formula & space group & case & functional & remark & result \\
\hline
C-type yttria & - & V$_{\mathrm{O}}$–Ge$_{\mathrm{Y}}$ pair, charge 0, spin 1/2, on the Y site with 6 O at a mean 2.28 Å, about C1 symmetry, nucleus: O with 3 Y at 2.14 to 2.23 Å, 3.0 Å from the atom with the most spin & DFT-HSE06 & this charge is never the stable one & ¹⁷O HFC principal value A$_{ii}$ (lowest in magnitude) -24.4 MHz; principal component of A(¹⁷O) with the second-largest magnitude -24.6 MHz; ¹⁷O HFC principal value A$_{ii}$ (greatest in magnitude) -42.1 MHz; core correction A$_{1c}$ to the ¹⁷O Fermi-contact hyperfine coupling 4.43 MHz \\
Si-for-C substitution in the near-interface region of the SiO$_2$/4H-SiC(11-20) stack & - & 0.5 Å into the 4H-SiC from interface 1, at a site bonded to 4 Si, Fermi level at the VBM of 4H-SiC, against Si and graphite & DFT-HSE06 & one site in one model; not checked against measurements & formation energy of the +2 charge state 2.01 eV; formation energy of the 0 charge state 3.71 eV \\
amorphous In-Ga-Zn oxide (In:Ga:Zn = 1:4:1) & - & O atom (bonded to 1 In and 2 Ga; 2.93 Å from the defect) at an O vacancy holding two H (charge +2; as one H on metal and a hydroxyl; the missing O was bonded to 1 In, 1 Ga and 1 Zn; nearest metals Ga at 2.0 Å, In at 2.2 Å, Zn at 2.2 Å, Ga at 3.2 Å and Ga at 3.8 Å) & DFT-r2SCAN & such values missed their lab check; a learned potential made the glass & ¹⁷O quadrupole coupling constant (C_Q) 5.85 MHz; quadrupolar asymmetry parameter η$_Q$ 0.09 \\
cubic ordered Ga$_{0.25}$Al$_{0.75}$P & P-43m & Cd$_{\mathrm{Al}}$, ordered alloy, under the most favorable growth conditions for the defect, Δμ_Cd = -0.07 eV and Δμ_Al = -1.23 eV relative to the elemental phases & r2SCAN with HSE06 band edges & not checked against measurements & formation energy (charge -1, Fermi level at VBM) 1.73 eV; defect formation energy with E$_F$ halfway between the VBM and CBM 0.58 eV \\